First-principles data

ScPtAg [P4/nmm], neutral Sc-on-Ag antisite, 24-atom cell | SCAN+rVV10 | density of states within about 0.4 eV of the Fermi level: 0.522 states/eV per atom
Cd<sub>7</sub>ZnS<sub>8</sub> [Imm2, No. 44], neutral cadmium vacancy (site 4 of 4), calculated in a cell of 32 atoms | DFT-r2SCAN | mean outward shift of the defect site's first shell of neighbours: 0.107 Å | largest shift of a host atom: 0.120 Å
Ta5Mo [P-3m1], (10-10) surface, 15.9 Å film | PET-OMat-S (machine-learned potential) | surface energy: 2.67 J/m2
Y<sub>5</sub>Ni<sub>2</sub>Te [Fmmm, No. 69], selenium at the tellurium position, sublattice concentration 1/4 | SOGGA | density of states within about 0.4 eV of the Fermi level: 0.993 states/eV per atom
B<sub>4</sub>PAs<sub>2</sub>Sb [Cm, No. 8] | HISS+SOC | computed smallest direct gap: 2.043 eV
K2Ag2ZrS4 [C2], neutral Zr-on-Ag antisite (site 1 of 2), 36-atom cell, from the pure elements | DFT-HSE06 (remark: doubtful: it includes the strain energy of another functional's geometry) | defect formation energy: -0.13 eV
(110)-oriented V<sub>3</sub>Rh<sub>2</sub>Pt surface [P4/mmm, No. 123], 3.8 Å thin film | optB88-vdW | density of states within about 0.2 eV of the Fermi level: 1.360 states/eV per atom
NpSi<sub>2</sub> [C2/c, No. 15], calcium at the neptunium position, sublattice concentration 1/8 | optPBE-vdW (remark: doubtful: it includes the strain energy of another functional's geometry) | substitution energy: 0.04 eV
PdAu<sub>2</sub>Sn<sub>2</sub> [C2/c, No. 15] | HISS | computed band gap: 0.00 eV
TiNb<sub>2</sub>Ru<sub>4</sub>Al [R-3m, No. 166], neutral titanium vacancy, calculated in a cell of 32 atoms | DFT-HSE06 | density of states within about 0.4 eV of the Fermi level: 0.092 states/eV per atom
MgBe<sub>7</sub>C<sub>4</sub> [P-43m, No. 215] | PET-MAD-S 1.6 (machine-learned potential) | energy of formation: -0.10 eV/atom
TaMoN [P4/nmm], Sn substituting for Ta, 1 in 8 | r2SCAN+rVV10 | density of states within about 0.4 eV of the Fermi level: 0.283 states/eV per atom
ZrTi<sub>3</sub>Mn<sub>2</sub> [P4/mmm, No. 123], cobalt at the manganese position, doped with 25% cobalt | DFT-r2SCAN | density of states within about 0.4 eV of the Fermi level: 0.871 states/eV per atom
CaAuAgIn [F-43m, No. 216] | PET-OMAD-S (machine-learned potential) | lowest optical phonon at the zone centre (negative if imaginary): 62.33 cm⁻¹
Sr<sub>3</sub>NbAl<sub>2</sub>O<sub>9</sub> [P-3m1, No. 164], neutral strontium vacancy (site 2 of 2), 45 atoms per supercell, pure elements as reference | DFT-r2SCAN | defect formation energy: 9.65 eV
HfNb2Te6 [C2/m] | rVV10 | energy of formation: -0.46 eV/atom